{"compound": "pristine α-Al₂O₃(0001)", "system": "surface Al atom (bonded to H and 3 O; 0.7 Å above the adsorbate-free surface's top heavy atom) beside reacted SiH2I2 (split into SiH (on O), H (on Al) and 2 × I (on Al)), 0.73 nm⁻² coverage", "method": "r²SCAN+rVV10", "remark": "other products may be lower", "d(Al–H) [angstrom]": 1.58, "Al-O bond length (min) [angstrom]": 1.73, "maximum Al–O bond length [angstrom]": 1.89}